Calculations on SnGe3C2 (space group P3m1) (at 5 GPa) with DFT-r2SCAN yield a cell parameter a of 3.551 Å, a cell length c of 8.924 Å, a calculated density of 6.143 g/cc and a ⟨dNN⟩ of 2.025 Å.
Calculations on hexagonal TlY2CsSe4 (space group P-6m2, no. 187) (under uniaxial strain of +0.5% in the [0001] direction) with DFT-r2SCAN yield a cell parameter a of 4.197 Å, a cell length c of 16.20 Å, a calculated density of 5.585 g/cc, a ⟨dNN⟩ of 3.033 Å, a shortest Tl–neighbor distance in the first coordination shell of 3.345 Å and a longest Tl–neighbour distance in the first coordination sphere of 3.345 Å.